Simulation summary

We ran rev-vdW-DF2 on r2SCAN+rVV10 geometries on single Cd atom on suspended graphene with a hexavacancy (one C6 ring missing) whose 6 rim atoms are each saturated with one F (remark: the same calculation in r2SCAN+rVV10 missed its lab check) and found that its energy relative to the free atom (at the transition state for passing through) is 2.98 eV and its energy relative to an adatom on the pristine sheet (at the transition state for passing through) is 3.12 eV.

We ran harmonic transition-state theory on optB88-vdW//rev-vdW-DF2 on Ti(CH3)Cl3* → TiCl3* + CH3* on the Si-terminated C49-TiSi2(021) surface (a < c < b) (remark: the same calculation in rev-vdW-DF2 missed its lab check on barriers; an adsorbed state has a lower form, perhaps behind a barrier; DFT didn't follow the whole path) and found that its log10 of the forward rate constant in s⁻¹ (200 °C) is 6.3, its log10 of the forward rate constant in s⁻¹ (300 °C) is 7.2 and its log10 of the forward rate constant in s⁻¹ (400 °C) is 7.9.

We ran HISS on a Ga-site vacancy near the interface of Al2O3 on GaAs(001) terminated by Ga (d = 0.1 Å from interface 1 on the GaAs side, upper GaAs (001) face with cation termination contacting Al2O3, 2×As + 3×O coordination) (remark: one site in one model; includes a wider rearrangement of the stack; the defect moves or rebonds away from this site; not converged with the cell's size; the same calculation in HSE06 missed its lab check) and found that its transition level above valence band of GaAs (+1/-1) is 0.34 eV.

We ran DD-PBE0 on HSE06 geometries on an Y dopant on a La site neighboring the O self-interstitial in A-type lanthanum oxide (charge -1, spin 1/2, about Cs symmetry, nucleus: Y with 7 O at 2.17 to 3.03 Å, part of the defect, 2.17 Å from the atom with the most spin) (remark: this charge is never the stable one) and found that its net spin on the atom (in its Voronoi cell) is 0.000 electrons.

We ran r2SCAN on an O atom (bonded to 5 In; to 4 In without the defect; 2.71 Å from the defect) at interstitial H (charge -1; as H on metal; nearest metals In at 1.8 Å, In at 1.9 Å, In at 2.9 Å, In at 3.2 Å and In at 3.3 Å) in amorphous In-Ga oxide (In:Ga = 3:1) (remark: such values missed their lab check; a learned potential made the glass; usually not the lowest form at this charge) and found that its quadrupole coupling C_Q of ¹⁷O is -2.03 MHz and its field-gradient asymmetry η is 0.45.

When Ni(tmeda) adsorbed on Ni/Si-terminated NiSi(010) (axes b < a < c) (tmeda: tetramethylethylenediamine) is calculated with rev-vdW-DF2, the net Bader charge on the adsorbate is -0.11 e, the work function change on adsorption (one adsorbate per 1.16 nm²) is -1.83 eV and the highest harmonic wavenumber of the adsorbate is 3048 cm-1.

We ran HSE06 ΔSCF on a Hf atom (bonded to 6 O at 2.00 to 2.14 Å; 2.3 Å from the defect's centre; 4.2 Å into the monoclinic HfO2 from the interface) at an O vacancy (charge +2; 2.5 Å into the monoclinic HfO2 from the interface) in a stack of monoclinic HfO2(001) on amorphous SiO2 (remark: atoms' shifts narrowly missed their lab check; one small model of the interface; the frozen core made Hf's shifts 21% too large in test molecules) and found that its core-level Hf 4f binding-energy shift (relative to the mean line inside the monoclinic HfO2 without the defect) is 0.28 eV.

When the removal of one surface atom as CO2(g) on 4H-SiC(000-1), with one H on each top C atom, after adsorbing 2.0 O per nm² (0.98 nm² cell) is calculated with RPBE//r2SCAN+rVV10 (remark: not checked against measurements; a rebuilt layer, which a real surface needn't reach; an upper bound; on the hexagonally stacked one of this polytype's two terraces), the removal energy (at the easiest site found, with any ligands taken from the surface) is 4.64 eV.

We ran r2SCAN+rVV10 on rev-vdW-DF2 geometries on an ordered monolayer of the amine C10H6F17N (R-NH2 → RNH2*, R = 1H,1H,2H,2H-perfluorodecyl) on adsorbate-free GaN(10-10) (2.43 molecules/nm², 2 per cell) (remark: this kind of calculation missed its lab check; such changes were mostly too negative; protons moved, so the layer isn't quite the equation's product) and found that its change in work function on coating (the step in the vacuum level, with no band bending) is 0.16 eV.

We ran ωB97X-D3(BJ) on the reactant complex of the gas-phase abstraction Ni(dmap)2 + OH → Ni(CH3N(CH2)CH2CH(CH3)O)(dmap) + H2O (doublet; dmap: 1-dimethylamino-2-propoxide) and found that its C-H distance (bond that the reaction breaks) is 1.10 Å, its C-H Mayer bond order (bond that the reaction breaks) is 0.94, its O-H distance (bond that the reaction forms) is 2.36 Å and its O-H Mayer bond order (bond that the reaction forms) is 0.02.

We ran r2SCAN+rVV10 on a SnS-type PbGeSSe monolayer with Ge and S on top and Pb and Se on the bottom (lowest-energy structure from a 2×2 supercell search, polar-phase lattice, space group P2) (remark: not checked against measurements; only roughly relaxed, and may have returned to the polar or another known form) and found that its energy relative to the polar form is -15.00 meV per 4-atom cell, its magnitude of the electrostatic potential step across it is 1.20 V and its thickness between its outer atomic planes is 2.65 Å.

We ran PBEsol ΔSCF on r2SCAN geometries on O on N's site next to Zr on Al's site in wurtzite AlN in P63mc (charge -2, atom: Zr with 1 O at 2.10 Å and 4 N at 2.14 to 2.94 Å, part of the defect) (remark: such values missed their lab check, which had only other elements) and found that its core-level Zr 3d binding-energy shift (relative to Zr on Al's site at charge +1) is -3.10 eV.

We ran RPBE on a P interstitial in cubic cobalt in Fm-3m, cubic (ferromagnetic, lowest-energy site, P coordinated by 6 Co, referenced to PH3 with H2 released) (remark: not checked against measurements) and found that its solution energy (without zero-point energy) is 1.48 eV and its solution energy (with zero-point energy) is 1.33 eV.

We ran HSE06 on r2SCAN geometries on an O atom (bonded to 3 In and 1 Zn; 3.54 Å from the defect) at an O vacancy (charge 0; the missing O was bonded to 2 In, 1 Ga and 1 Zn; nearest metals Ga at 2.2 Å, Zn at 2.2 Å, In at 2.3 Å, In at 2.6 Å and In at 3.0 Å) in amorphous In-Ga-Zn oxide (In:Ga:Zn = 2:1:1) (remark: such values missed their lab check; a learned potential made the glass; includes a lasting rearrangement of the glass) and found that its quadrupole coupling C_Q of ¹⁷O is 2.01 MHz.

We ran r2SCAN on tetragonal silica in P4_12_12, tetragonal (tetragonal α-cristobalite, [010] shear on (001) planes, relaxed in all other stresses) and found that its lowest phonon frequency (of the zone-centre optical modes, negative if imaginary, at 6.1% shear strain) is 1.23 THz.

When Ge-doped AlSb (F-43m, 5.4×10²⁰ cm⁻³, 3.12% of Al sites substituted) (without spin-orbit coupling, r2SCAN+rVV10 cell size and shape kept as before doping, periodically spaced neutral dopants) is calculated with HSE06 on r2SCAN geometries (remark: not checked against measurements; a negative gap means that bands overlap), the computed gap between the doped cell's filled and empty bands (at the sampled k-points) is -0.038 eV.

When adsorbed Si3H8 reacting with adsorbed I to give adsorbed SiH3SiH2SiH2 plus adsorbed HI on the Si-terminated (10-12) surface of TaSi2 precovered with 6.5 I per nm² (periodic surface cell of 1.53 square nanometres) is calculated with harmonic transition-state theory on rev-vdW-DF2 (remark: this method missed its lab check on clean surfaces' barriers; the surface itself rearranges; an adsorbed state may be short-lived; it may split as it lands; the barrier may be too high, as the path starts above the reactants' lowest state; the layer rearranges into a higher form than its reference, and a lower one may exist; the search may have missed a lower arrangement of the layer; a lower path, on which other bonds change too, may exist), the log10 of the forward rate constant in s⁻¹ (200 °C, per site at unit coverages) is -11.4, the log10 of the forward rate constant in s⁻¹ (300 °C, per site at unit coverages) is -7.5 and the log10 of the forward rate constant in s⁻¹ (400 °C, per site at unit coverages) is -4.7.

When a Zn atom (neighbours O at 1.90, 1.95 and 2.08 Å; H at 1.61 Å; nearest metal In at 3.21 Å; 1.61 Å from the defect) at interstitial H (charge -1; as H on metal; nearest metals Zn at 1.6 Å, Ga at 1.8 Å, Zn at 2.9 Å, Ga at 3.0 Å and Ga at 3.3 Å) in amorphous In-Ga-Zn-O (In:Ga:Zn = 1:1:2) is calculated with r2SCAN (remark: such values missed their lab check; a learned potential made the glass; usually not the lowest form at this charge; includes a lasting rearrangement of the glass), the quadrupole coupling C_Q of ⁶⁷Zn is 19.0 MHz and the field-gradient asymmetry η is 0.78.

When Nb impurity replacing Hf at the 180° DW on (100) in the polar o-phase (Pca2_1) of HfO2 (opposite tetragonal pattern on the two sides of the wall, polar layers matched, in the +1 charge state, at (0, 0, 0) of the non-polar parent cell, 51 Å² wall area per defect) is calculated with r2SCAN on r2SCAN+rVV10 geometries (remark: not checked against measurements; uncorrected for its images' field, which can attract the wall), the binding energy to the wall (positive if they attract) is 0.096 eV and the size of its energy difference between the two domains is 0.002 eV.

We ran r2SCAN on (10-10) cleavage through a layer of substitutional V on Ta sites in hexagonal tantalum nitride in P-6m2, hexagonal (WC-type, 1/4 V per primitive surface cell (2.95 per nm²), neutral, cleavage plane between layers spaced 1.70 Å, one side N-terminated, the other Ta-terminated) (remark: r2SCAN probably overstates the clean faces' magnetism) and found that its largest atomic magnetic moment (at a rigid opening of 0.65 Å) is 0.56 μB, its largest atomic magnetic moment (at a rigid opening of 0.9 Å) is 1.53 μB, its largest atomic magnetic moment (at a rigid opening of 1.4 Å) is 1.87 μB, its largest atomic magnetic moment (at a rigid opening of 2.2 Å) is 1.94 μB and its largest atomic magnetic moment (rigidly separated, far apart) is 1.89 μB.

We ran rev-vdW-DF2 on the transition state of boron in-diffusion at the Co–Si-terminated CoSi2(110) surface (1.2 boron atoms nm⁻², on the path linking the energetically preferred shallow (≤ 2.15 Å) and deeper (2.15–4.3 Å) subsurface positions) (remark: the saddle leads to a state with a displaced host atom) and found that its vibrational frequency of B in the fixed host (lower of two modes across the path) is 420 cm⁻¹ and its vibrational frequency of B in the fixed host (higher of two modes across the path) is 665 cm⁻¹.

We ran HSE06-D3(BJ)//r2SCAN+rVV10 on the reaction Sn* + 4 F* + CO(g) → Sn vacancy + SnF4(CO)(g) at a top Sn atom (originally bonded to 5 O and 1 F) on fluorinated (110)-oriented rutile SnO2 with a surface fluorine concentration of 9.3 atoms nm⁻² (in-plane supercell area: 1.29 nm2) (remark: not checked against measurements; sensitive to the slab's thickness) and found that its overall reaction energy per atom removed is 5.45 eV.

We ran DD-PBE0 on HSE06 geometries on Ir on Si's site in beta-Si3N4 in P63/m (charge -1, spin 1, about Cs symmetry, nucleus: Ir with 5 N at 1.94 to 2.51 Å, part of the defect and with the most spin) (remark: transition-metal guests' couplings missed their lab check; the ground state is unsure; the orbital term is left out, and may be large; the isotropic part lacks core polarization) and found that its axial ¹⁹³Ir hyperfine coupling b (A∥ = a + 2b) is -22.5 MHz.

We ran PBEsol on wurtzite Al0.67Sc0.33N carrying Si on the cation sublattice at 4.17% site occupancy and C on the anion sublattice at 4.17% site occupancy (σ = 0, Al30Sc16Si2C2N46 SQS (one configuration), lowest path found for P reversal of 48 f.u., no constraint on the path) (remark: not checked against measurements) and found that its switching barrier is 61.9 meV per formula unit.